{"formula": "CsCuF4", "sg": "I4/mcm", "xc": "r²SCAN", "calculated density [g cm⁻³]": 3.84, "E_hull (compound itself excluded from the hull) [meV atom⁻¹]": 62, "cohesive energy [eV atom⁻¹]": 3.49}
{"formula": "Sc₃InN₄ (scandium indium nitride)", "sg": "Pm3̄m, #221", "xc": "HSE06", "computed direct gap Eg^dir [eV]": 1.80}
{"formula": "Mg-Zr-Nb compound MgZr₂Nb₅", "sg": "P4/mmm, #123", "xc": "r²SCAN", "shear modulus [GPa]": 16, "tensile modulus [GPa]": 44}
{"formula": "Th-Tl compound ThTl₃", "sg": "Pm3̄m, #221", "xc": "r²SCAN", "net magnetic moment μ [Bohr magnetons per atom]": 0.00}
{"formula": "Pm2Pd6B", "sg": "P4/mmm", "xc": "r²SCAN", "calculated density [g cm⁻³]": 10.26, "E_hull (compound itself excluded from the hull) [meV atom⁻¹]": 18, "density of states at the Fermi level [per eV per atom]": 0.43}
{"formula": "UAu₂Si₂ (uranium gold silicide)", "sg": "I4/mmm, #139", "xc": "r²SCAN", "calculated density [g cm⁻³]": 12.19, "E_hull (compound itself excluded from the hull) [meV atom⁻¹]": -46, "cohesive energy [eV atom⁻¹]": 4.73, "density of states at the Fermi level [per eV per atom]": 0.33}
{"formula": "MgHgBr2", "sg": "P-3m1", "xc": "HSE06", "computed Eg [eV]": 2.74}
{"formula": "Tl₂CoI₄ (thallium cobalt iodide)", "sg": "P2₁, #4", "xc": "r²SCAN", "net magnetic moment μ [Bohr magnetons per atom]": 0.00}
{"formula": "CdO₁₃Si₃Y₄", "sg": "P6₃, #173", "xc": "r²SCAN", "formation energy [eV atom⁻¹]": -3.36}
{"formula": "YMn₂O₄ (yttrium manganese oxide)", "sg": "P2/m, #10", "xc": "r2SCAN+U", "calculated density [g cm⁻³]": 4.87, "E_hull (compound itself excluded from the hull) [meV atom⁻¹]": 24}
{"formula": "barium chromate", "sg": "P2₁/m, #11", "xc": "PBE", "computed Eg [eV]": 2.87, "experiment": "BaCrO4 (Pnma): band gap = 2.63 eV"}
{"formula": "SrPbTe₂ (strontium lead telluride)", "sg": "R3̄m, #166", "xc": "r²SCAN", "formation energy [eV atom⁻¹]": -1.25}
{"formula": "Nb-Fe-Al compound NbFe₄Al₈", "sg": "I4/mmm, #139", "xc": "r²SCAN", "formation energy [eV atom⁻¹]": -0.30}
{"formula": "Re-Ni-Os compound ReNiOs", "sg": "Ama2, #40", "xc": "r²SCAN", "bulk modulus B [GPa]": 359}
{"formula": "Bi₄S₃Se₃", "sg": "P2₁/m, #11", "xc": "HSE06", "computed direct gap Eg^dir [eV]": 1.67}
{"formula": "LiErS2", "sg": "R-3m", "xc": "r2SCAN+rVV10", "formation energy [eV atom⁻¹]": -2.15}